{"formula": "AuLa", "case": "film, in (001) orientation,, about 9 Å thick, with Ag for the outermost Au", "xc": "HSE06", "theoretical band-gap energy [eV]": 0.00}